monoclinic ZrO2 (P21/c), C on O's site next to C on O's site, charge +1, spin 1/2, on the O site with 3 Zr at a mean 2.09 Å and the O site with 3 Zr at a mean 2.09 Å, about C1 symmetry, nucleus: Zr with 6 O at 2.04 to 2.29 Å and 1 C at 2.36 Å, 3.27 Å from the atom with the most spin
functional: DD-PBE0 on HSE06 geometries
remark: hardly checked against measurements for such a metal; much of the isotropic part may be the PAW potential's error; the isotropic part is numerically unsure by about 3 MHz; the orbital term is left out, and may be large; the isotropic part lacks core polarization
isotropic ⁹¹Zr hyperfine coupling a: -22.9 MHz

HfZrO4 (Pc), Mg on Hf's site next to W on Hf's site, polar orthorhombic phase, Hf and Zr in alternate (001) planes, charge +1, spin 1/2, about C1 symmetry, nucleus: Zr with 7 O at 2.02 to 2.28 Å, 2.28 Å from the atom with the most spin
functional: DD-PBE0 on HSE06 geometries
remark: the isotropic part is numerically unsure by about 3 MHz; the isotropic part lacks core polarization
isotropic ⁹¹Zr hyperfine coupling a: 9.84 MHz